Computed values

amorphous In-Zn mixed oxide with a molar In-to-Zn ratio of 1:5, Zn atom (with a share of the trapped electrons; neighbours O at 1.86, 1.92 and 1.93 Å; nearest metal Zn at 2.81 Å; 3.41 Å from the defect) at an O vacancy (charge 0; the missing O was bonded to 4 Zn; nearest metals Zn at 1.6 Å, Zn at 1.7 Å, Zn at 1.8 Å, Zn at 2.0 Å and Zn at 3.4 Å)
functional: DFT (r2SCAN)
remark: such values missed their lab check; a learned potential made the glass
⁶⁷Zn NQCC (C_Q): 54.6 MHz
ηQ: 0.22

interstitial O near the interface of a-SiO₂ on a-InGaZnO₄ (interface model 2), inside the amorphous SiO₂ film, 1.1 Å off interface 2, +1 state bonded to 1 indium and 1 oxygen, -2 state bonded to 3 indium
functional: DFT (r2SCAN)
remark: one site in one model; the glass itself may hold the carrier; the defect moves or rebonds away from this site; its depth differs with its charge; the same calculation in HSE06 missed its lab check
+1/0 trap level above the valence band edge of amorphous InGaZnO₄: 0.37 eV

Ru(0001) slab with an ordered (2×2) overlayer of O adatoms in threefold hcp positions (¼ monolayer), C atom (bonded to 3 H and C; one of 3 alike) of intact adsorbed (2,4-dimethylpentadienyl)(ethylcyclopentadienyl)ruthenium, coverage = 0.99/nm2
functional: RPBE ΔSCF on r2SCAN+rVV10 geometries
remark: not checked against measurements; the hole is probably overscreened in this small cell
core-level C 1s binding-energy shift (relative to C bonded to 3 H and C in gaseous Ru(EtCp)(dmpd), C-C 1.50 Å, after adding the adsorbate-free surface's work function): -0.26 eV

a single Zr adatom at an A step (with a square microfacet) of Cu(111)
functional: DFT (PBEsol)
remark: the adatom is metastable, as it's lower once it enters or rearranges the surface
step-foot site energy referenced to the terrace: -1.139 eV

α-cristobalite SiO₂(101) surface with 4.9 single silanol groups/nm², reaction O-H* + BCl3 + NMe3 → O-BCl2* + NMe3·HCl (first ligand exchange), periodic cell with a 1.63 nm² cross section
functional: HSE06-D3(BJ)//r2SCAN+rVV10 with a ωB97M-V cluster correction
remark: not checked against measurements; other bonds change too
ΔE_rxn (separated reactants → separated products): -1.33 eV
energy of the adsorbed products relative to the separated reactants, prior to desorption: -2.71 eV
desorption energy of the gaseous byproduct: 1.38 eV

gaseous Te(NH2)(NEt2), name: amido(diethylamido)tellurium
functional: CCSD(T)//ωB97X-D3(BJ)
remark: not checked against measurements
vertical ionization potential: 7.92 eV
electron affinity (adiabatic): 0.37 eV
anion vertical electron detachment energy (VEDE): 1.52 eV

O3 adsorbed on fluorinated hexagonal La2O3(0001), with 15.0 F per nm², coverage 0.83 per nm², intact
functional: RPBE-D3//r2SCAN+rVV10
remark: not checked against measurements; one of several forms of this termination; the surface is metastable, as it has a lower form; a bond of the surface opens
adsorption energy E_ads (negative = exothermic): 0.00 eV

Co(CO)₃(NO) on Al/Co-terminated CoAl(110) with 4.4 preadsorbed CH₃ per nm², simulation cell of 0.91 nm² in the surface plane
functional: rev-vdW-DF2
remark: the layer rearranges into a higher form than its reference, and a lower one may exist
minimum bond length from adsorbed-species oxygen to surface cobalt: 2.16 Å
longest Co-C bond length in the adsorbate: 2.11 Å
longest C-O bond length in the adsorbate: 1.19 Å
length of the Co–N bond in the adsorbed state: 1.86 Å
length of the N–O bond in the adsorbed state: 1.49 Å